Simulation summary

At the r2SCAN meta-GGA level, rhombohedral V$_{4}$Cr$_{3}$ [R$\bar{3}$m, no. 166] shows a λ at the reflectance dip of 440 nm and a reflectivity at the dip of 56 %.